Computed values

According to rev-vdW-DF2, the reaction Ti(N(CH3)2)2(NH2)Cl2* → Ti(N(CH3)2)2Cl2* + NH2* on N/Ti-terminated TiN(100) has a TS Ti···N distance (bond cleavage) of 3.36 Å, a transition-state imaginary-mode wavenumber with immobile slab atoms, sign dropped of 123 cm^-1, a total net Bader charge of the adsorbed species in the TS geometry of -1.13 e and a zero-point energy correction to the forward activation energy of -0.03 eV.
At the rev-vdW-DF2 level, the reaction Ti(CH3NCH2)(N(CH3)2)Cl2* → Ti(N(CH3)2)Cl2* + CH3NCH2* on Si/Ti-terminated C54-TiSi2(131) (axes a < b < c) shows a TS Ti···N distance (bond cleavage) of 2.60 Å, a transition-state imaginary-mode wavenumber with immobile slab atoms, sign dropped of 155 cm^-1, a total net Bader charge of the adsorbed species in the TS geometry of -1.48 e and a zero-point energy correction to the forward activation energy of 0.00 eV.